Calculations on a complex of interstitial O and interstitial O in β-Si3N4 (charge -1, spin 1/2, about C1 symmetry, nucleus: N with 3 Si at 1.68 to 1.73 Å, 2.39 Å from the atom with the most spin) with r²SCAN on HSE06 geometries yield a ¹⁴N quadrupole coupling constant e²qQ/h of -1.76 MHz and a Voronoi spin population of the atom of 0.070 electrons.